We ran LDA on a sheet of FeCuO (P4/nmm) (1 layer thick) (remark: not the ground state; doubtful) and found that its formation energy is -0.58 eV atom⁻¹.

We ran HSE06 on a neutral rhodium monovacancy in V₆RhCu (Pm3̄) (supercell size: 32 atoms) and found that its average DOS within approximately ±0.4 eV of the Fermi level is 0.776 states/eV per atom.

When the Al₂PN (010) surface (Cm) (t_film = 5.2 Å) is calculated with PET-MAD-S 1.6 (machine-learned potential), the γ_surf is 1.21 J/m^2.

When the neutral silicon self-interstitial in Sr₂Pt₄Al₃Si (C222) (pure-element reservoirs, 30-atom supercell) is calculated with PBEsol, the E_f is 1.40 eV.

We ran HISS on PrPdGa (Pnma) and found that its average DOS within approximately ±0.4 eV of the Fermi level is 0.405 states/eV per atom, its DOS spin polarization near EF is 12.32 % and its maximum local spin moment is 2.005 Bohr magnetons.

We ran HSE12s on the (11-20) surface of WTiSi2C4 (P3m1) (6.3 Å film) and found that its E_vac − E_VBM is 4.47 eV.

When CsRbInBr₅ (Pmmm) is calculated with r2SCAN, the formation energy is -1.67 eV atom⁻¹.

We ran HSE06 on the Zn₃SSeTe (100) surface (Imm2) (t_film = 6.0 Å) and found that its γ_surf is 0.35 J/m^2.

We ran HSE06 on a neutral yttrium monovacancy in BaYCuNiO₅ (P4mm) (supercell size: 36 atoms) and found that its average DOS within approximately ±0.4 eV of the Fermi level is 0.250 states/eV per atom.

When Ti₂Pd₃ (C2/m) is calculated with PBEsol, the average DOS within approximately ±0.4 eV of the Fermi level is 0.920 states/eV per atom.

We ran MACE-MPA-0 (machine-learned potential) on La₂Co₂GeSi (P4mm) and found that its bulk modulus K is 51 GPa.

When the CoGa₂Al₆ (101̄0) surface (P6̄2m) (t_film = 11.8 Å) is calculated with PBEsol, the average DOS within approximately ±0.2 eV of the Fermi level is 0.419 states/eV per atom.

We ran LDA on a neutral lanthanum monovacancy in LaMn₂Al₂C (P4/mmm) (pure-element reservoirs, 24-atom supercell) (remark: doubtful: it includes the strain energy of another functional's geometry) and found that its E_f is 3.73 eV.

We ran HISS on the (100) surface of LuB2C (Pbam) (13.3 Å film) and found that its electron work function is 3.28 eV.

We ran DD-PBE0 on a neutral bromine monovacancy (next to 1 In and 5 K) in K₃InBr₄ (I4/mmm) (supercell size: 32 atoms) and found that its calculated HOMO-LUMO gap is 2.022 eV, its total magnetization of the cell is 1 Bohr magnetons and its maximum local spin moment is 0.252 Bohr magnetons.

We ran PET-OMat-S (machine-learned potential) on ordered Cd₀.₈Zn₀.₂Se (R3m) and found that its lowest q = 0 optical phonon frequency ν_opt (minus sign if imaginary) is 25.76 cm⁻¹.

When IrCoGa₂ (P4/mmm) is calculated with r2SCAN, the magnetization M is 0.15 μ_B/atom.

When a neutral vanadium monovacancy (next to 5 C and 1 N) in Ti₄V₂C₃N₃ (P4mm) (pure-element reservoirs, 48-atom supercell) is calculated with LDA (remark: doubtful: it includes the strain energy of another functional's geometry), the E_f is 5.61 eV.

When the V₄InAlC₂ (112̄0) surface (P6̄m2) (t_film = 5.9 Å) is calculated with r2SCAN+D3(BJ)-ATM, the calculated band-gap energy is 0.00 eV.

When a substitutional antimony impurity at the silicon site in a sheet of SiTe₂ (substituted fraction x = 1/8) is calculated with TPSS (remark: doubtful: it includes the strain energy of another functional's geometry), the substitutional energy is 0.77 eV.

When a neutral iron monovacancy in Ba₃MgFe₂O₉ (P3̄m1) (supercell size: 30 atoms) is calculated with r2SCAN+rVV10, the total magnetization of the cell is 2 Bohr magnetons and the maximum local spin moment is 2.349 Bohr magnetons.

We ran r2SCAN+rVV10 on a neutral K vacancy in KCuTe (P-6m2) (24-atom cell, from the pure elements) (remark: doubtful) and found that its E_f is 2.18 eV.

When Ti substituting for Hf (site 1 of 3) in Hf5C4N (C2/m) (1 in 15) is calculated with SCAN+rVV10, the average DOS within approximately ±0.4 eV of the Fermi level is 0.152 states/eV per atom.

When the Hf₃PdNi₂Al₃ (101̄0) surface (P6̄2m) (t_film = 18.0 Å) is calculated with r2SCAN, the γ_surf is 2.38 J/m^2.